Simulation summary

Cl_O in a-InGaZnO₄, at an O site originally bonded to In at 2.06 Å, Zn at 2.16 Å, In at 2.21 Å, In at 2.24 Å, Fermi level at the conduction band minimum, against ½Cl2 and ½O2
functional: DFT-r2SCAN
remark: a learned potential made the glass; not checked against measurements; one site in one model; in a larger cell the conduction band may take its electrons; the ion has left its site, so it's more like an interstitial near a neutral vacancy; includes a lasting rearrangement of the glass
formation energy (charge -1): 2.87 eV

NH on the Al/Sc-terminated (111) surface of Al₃Sc
functional: rev-vdW-DF2
remark: this method missed its lab check
formation energy (against NH3(g) and H2(g)): -1.20 eV

SiH₃ adsorbed on CsCl-type RuSi(110) with Ru/Si termination
functional: RPBE//rev-vdW-DF2
remark: the same calculation in rev-vdW-DF2 missed its lab check
formation energy (against SiH4(g) and H2(g)): -0.82 eV

amorphous gallium zinc oxide (1:5 Ga:Zn) with one O replaced by N, O site, original bond lengths 1.80 Å (Ga), 1.89 Å (Zn), 1.98 Å (Zn), Fermi energy at the CBM, relative to ½N₂ and ½O₂
functional: DD-PBE0
remark: a learned potential made the glass; not checked against measurements, and a related check on crystals missed; one site in one model
formation energy (charge +1): 6.46 eV
formation energy (charge -1): 3.88 eV